Crystal	Space group	System	Functional	Result
Mg3Zn2O5	I4/mmm	+5.4% shear strain between [001] and [100]	DFT-LDA	total energy per atom referenced to zero strain 10.54 meV/atom; σ_shear 6.784 GPa
zinc metavanadate	C2, #5	+1.5% biaxial strain parallel to (100)	DFT (PBEsol)	total energy per atom referenced to zero strain 2.686 meV/atom; mean biaxial stress (tension positive) 2.090 GPa
MgYAuGa	F-43m, #216	uniaxially strained by -1% along [110]	MACE-MPA-0 (machine-learned potential)	total energy per atom referenced to zero strain 0.507 meV/atom; axial stress under uniaxial loading (tensile positive) -0.780 GPa
tetragonal rutile stannic oxide	-	+1.5% biaxial strain parallel to (100), zero out-of-plane strain	DFT (r2SCAN)	total energy per atom referenced to zero strain 8.162 meV/atom; mean biaxial stress (tension positive) 6.979 GPa
alpha-Bi2SeO5	-	uniaxially strained by +1.6% along [001]	MACE-MPA-0+D3(BJ) (machine-learned potential)	total energy per atom referenced to zero strain 1.156 meV/atom; axial stress under uniaxial loading (tensile positive) 1.448 GPa
Ba2GeO4	I4/mmm	+1% uniaxial strain along [001]	DFT (PBEsol)	total energy per atom referenced to zero strain 0.613 meV/atom; axial stress under uniaxial loading (tensile positive) 1.318 GPa
B-type Sc2O3	C2/m	+0.75% uniaxial strain along [001]	DFT (r2SCAN)	total energy per atom referenced to zero strain 0.610 meV/atom; axial stress under uniaxial loading (tensile positive) 2.327 GPa
ScAlN2	P-4m2	+2% biaxial strain in the (001) plane	DFT (PBEsol)	total energy per atom referenced to zero strain 4.865 meV/atom; mean biaxial stress (tension positive) 3.091 GPa